Computed values

Compound & Space group & Case & Theory & Theoretical electronic band gap [eV] \\
\hline
SnSi$_{3}$O$_{6}$ & R3, no. 146 & R3 order with 46% unlike pairs & DD-r2SCANH & 3.22 \\